We ran r2SCAN+rVV10 on CaAl(HPO4)(PO4)·2H2O(001) (P2_1, no. 4) and found that its surface formation energy is 0.59 J/m2.

When the (011) facet of ZrMnIr intermetallic (Imma, no. 74) is calculated with r²SCAN, the surface formation energy is 2.30 J/m2.

We ran r²SCAN on Ba8Rh7SbF40(1-10) (P-1, no. 2) and found that its surface formation energy is 0.21 J/m2.

We ran r²SCAN on the (001) facet of HfTaC (hafnium tantalum carbide) (Pnma, no. 62) and found that its surface formation energy is 2.83 J/m2.

We ran r²SCAN on the (110) surface of V2O3 (Ia-3) and found that its surface formation energy is 1.34 J/m2.

When Co2Si-type Sr2Ge(001) is calculated with r²SCAN, the surface formation energy is 0.57 J/m2.

When KAlSi3O8(100) (P-1, no. 2) is calculated with r²SCAN, the surface formation energy is 1.09 J/m2.

We ran r²SCAN on the (211) surface of SrAg9Ga2 (I41/amd) and found that its surface formation energy is 0.89 J/m2.

We ran r²SCAN on the (100) facet of Ti2MnOs intermetallic (Fm-3m, no. 225) and found that its surface formation energy is 2.42 J/m2.

When the (013) facet of V5GaC2 (vanadium gallium carbide) (Immm, no. 71) is calculated with r²SCAN, the surface formation energy is 2.64 J/m2.

When the (100) facet of Ga26VN27 (gallium vanadium nitride) (Fm-3m, no. 225) is calculated with r²SCAN, the surface formation energy is 1.09 J/m2.

When Ag3(CO3)2(111) (P-1, no. 2) is calculated with r²SCAN, the surface formation energy is 0.23 J/m2.